{"formula": "Cu3Al(100) [Pmmn] on Cs2P3(001) [Fmmm]", "xc": "r²SCAN+rVV10", "remark": "this method failed a lab check: work of separation", "W_sep [J m-2]": 0.415}
{"formula": "La(0001) [P63/mmc] on SrZn2As2(10-11) [P-3m1], coincidence cell 3", "xc": "r²SCAN+rVV10", "remark": "this method failed a lab check: work of separation", "W_sep [J m-2]": 1.24}
{"formula": "C2/c Pd5B2(100) on R-3m Bi2GeTe4(0001)", "xc": "r²SCAN+rVV10", "remark": "this method failed a lab check: work of separation", "W_sep [J m-2]": 1.30}
{"formula": "Cr(100) [Im-3m] on YCuO2(11-20) [P63/mmc]", "xc": "r²SCAN+rVV10", "remark": "this method failed a lab check: work of separation", "W_sep [J m-2]": 1.82}
{"formula": "BaO(100) [Fm-3m] on GaP(110) [F-43m], coincidence cell 2", "xc": "r²SCAN+rVV10", "W_sep [J m-2]": 0.640, "minimum distance across the interface d_min [Å]": 1.85, "interface dipole potential [eV]": -2.60}
{"formula": "K2O(111) [Fm-3m] on Te2O5(001) [P21], coincidence cell 2", "xc": "r²SCAN+rVV10", "W_sep [J m-2]": 1.15, "minimum distance across the interface d_min [Å]": 1.88, "interface dipole potential [eV]": -3.05}
{"formula": "Li(110) [Im-3m] on WC(11-20) [P-6m2]", "xc": "r²SCAN+rVV10", "W_sep [J m-2]": 2.54, "minimum distance across the interface d_min [Å]": 2.25, "junction contact potential [eV]": -1.53}
{"formula": "Zr3AlN(010) [Cmcm] on ZrRu(110) [Pm-3m], coincidence cell 2", "xc": "r²SCAN+rVV10", "W_sep [J m-2]": 3.64, "minimum distance across the interface d_min [Å]": 2.70, "junction contact potential [eV]": -0.348}